Calculated properties

Crystal	System	Functional	Remark	Mean solute segregation energy relative to the most stable bulk Ru site (negative for binding) [eV]
C-decorated hcp Ru (10 -6 -4 1)/(8 -6 -2 -9) 70° asymmetric GB	lowest-energy configuration from the search, coverage 1.99 nm⁻²	RPBE	not checked against measurements; the solute changed the boundary's structure; a lower structure may exist	-1.38